Computed values

* free-standing TiO2(110) thin film (rutile, P42/mnm, 6 cation layers), 2×1 cell, bare, doped with 1 Ce for Ti per 38 Å² cell, dopants in the second cation layer: r2SCAN+rVV10 (remark: not checked against measurements) mean effective coordination number (ECoN) of Ce 5.9, average length of the bonds formed by cerium 2.170 Å, average Bader effective charge of Ce 2.38 e, mean per-bond change in bond vector at large distances from the dopants 0.01 Å